Calculated properties

According to HSE, cubic MgZrRhZn (F-43m) has a density of states within about 0.2 eV of the Fermi level of 0.518 states/eV per atom and a mean Fermi velocity of 5.409 10⁵ m/s. At the optB88-vdW level, the hexagonal ordered Hf0.5Zr0.5N (11-20) surface (P-6m2) (d_slab = 4.7 Å) shows a density of states within about 0.2 eV of the Fermi level of 0.658 states/eV per atom. According to WC, tetragonal RhCu3 (I4/mmm) has a density of states within about 0.2 eV of the Fermi level of 0.693 states/eV per atom and a mean Fermi velocity of 2.228 10⁵ m/s. At the HSE level, the orthorhombic Mg3Au2In (110) surface (Pmc21) (d_slab = 4.0 Å) (remark: doubtful) shows a density of states within about 0.2 eV of the Fermi level of 0.398 states/eV per atom.